DFT results

clean Rh(111), ordered monolayer of the carboxylic acid C13H10O2 (R-COOH → RCOO* + ½ H2, R = biphenyl-4-yl), 3.22 molecules/nm², 1 per cell by rev-vdW-DF2 (remark: this kind of calculation missed its lab check) => z_max(molecules) − z_max(uncoated surface), excluding H atoms 9.3 angstrom
bare Mo(110), surface Mo atom (bonded to 10 Mo, and to I and Ti of the adsorbate; 0.1 Å above the adsorbate-free surface's top heavy atom; one of 2 alike) beside intact adsorbed TiI4, coverage 0.89 per nm² by r2SCAN+rVV10 (remark: partly dissociated, with a bond stretched by over 18%; at best metastable, as a reacted form is lower) => smallest bond length d(Mo–Mo) 2.67 angstrom, upper end of the Mo–Mo bond-length range 3.20 angstrom, d(Mo–I_ads) 2.89 angstrom, d(Mo–Ti_ads) 3.26 angstrom